When the reaction GeH3SiH3(g) + H* → SiH3* + GeH4(g) (exchange with a surface group; the molecule's Si atom gives one of its own H atoms to the leaving group, and takes the surface's) at a surface Si atom on Si(110):H (1.25 nm² cell) is calculated with HSE06-D3(BJ)//r2SCAN+rVV10 (remark: its k-points omit Γ, so the gap may be too wide), the lowest unoccupied level of the slab (after the step, with any gaseous product gone, relative to vacuum) is -3.06 eV.
When the etch step (*O)SiF3 + HCl(g) → *OH + SiClF3(g) (HCl breaking the last Si-O back bond; once the site has reacted with 1 HF) on amorphous SiO2 surface with 4.1 fluorine atoms per square nanometer (at the Si that starts bonded to F at 1.56, F at 1.57, F at 1.57 and O at 1.61 Å, whose 1.61 Å bond breaks, 1.45 nm² cell) is calculated with HSE06-D3(BJ)//r2SCAN+rVV10 (remark: one edge is a state of the slab's back; one patch of a glass that a learned potential made; one site of one small amorphous model; the surface is metastable, as it has a lower form), the lowest unoccupied level of the slab (after the step, with any gaseous product gone, relative to vacuum) is -2.33 eV.
When the etch step (*Ge)3GeH + H2O(g) + NH3(g) → (*Ge)3Ge(OH) + H2(g) + NH3(g) (H2O replacing H, with NH3 as the proton's relay) on Ge(111) with a single hydrogen atom chemisorbed on each first-layer germanium atom (1.25 nm² cell) is calculated with HSE06-D3(BJ)//r2SCAN+rVV10 (remark: its k-points omit Γ, so the gap may be too wide), the lowest unoccupied level of the slab (after the step, with any gaseous product gone, relative to vacuum) is -3.12 eV.
We ran HSE06-D3(BJ)//r2SCAN+rVV10 on the etch step (*Ge)(*GeH)(*Si)Si(OH) + HF(g) + HF(g) → (*GeH)(*Si)SiF(OH) + *GeH + HF(g) (HF breaking the Si-Ge back bond, with a second HF as the proton's relay) on Si0.5Ge0.5(100) with each Si–Ge dimer capped by OH at Si and H at Ge, alternating sides along the row (at the Si that starts bonded to O at 1.66, Si at 2.36, Ge at 2.39 and Ge at 2.47 Å, whose 2.39 Å bond breaks, 1.22 nm² cell) (remark: its k-points omit Γ, so the gap may be too wide; one random arrangement of the alloy) and found that its lowest unoccupied level of the slab (after the step, with any gaseous product gone, relative to vacuum) is -3.12 eV.